Computed values

crystal; space group; system; functional; remark; result
Cd5Mg2STe6; #160; +2.4% biaxial strain in the (0001) plane; optB88-vdW; -; theoretical minimum direct energy gap 0.423 eV
Sc2Au3In2; R-3m; on the lattice of Sc2Rh3In2; r2SCAN+SOC; -; DOS within ~0.2 eV of E_F 0.531 states/eV per atom
tin germanide SnGe; #166; at 1 GPa; r²SCAN; -; volume per atom 28.6 Å³/atom
intermetallic Zr5V; #12; -; PBEsol; -; lowest zone-centre optic mode frequency (negative when imaginary) -39.91 1/cm
Lu6WS12; R-3; -; r²SCAN; -; "mass per unit volume 6.374 g/cm3; ⟨d_NN⟩ 2.515 Å; cell parameter a 11.55 Å; c 10.95 Å; average of the 6 shortest interatomic distances from the W site 2.392 Å"
orthorhombic SiS2; Ibam; -; LDA; doubtful: it relaxed to a cell whose proportions differ from the given one's by over 8%; theoretical minimum direct energy gap 2.681 eV
intermetallic Zr3MoCu2; #123; -; HSE06; -; DOS within ~0.2 eV of E_F 0.849 states/eV per atom
zinc nickel phosphide ZnNiP; #139; on the lattice of MgNiP; r²SCAN; -; "DOS within ~0.2 eV of E_F 0.291 states/eV per atom; directionally averaged bare plasma frequency 4.202 eV; intraband plasma frequency ω_p (E ∥ ab) 4.568 eV; ħω_p,c 3.354 eV; bulk resistivity × MFP, directional mean 17.17 10⁻¹⁶ Ω m²; basal-plane ρλ 14.77 10⁻¹⁶ Ω m²"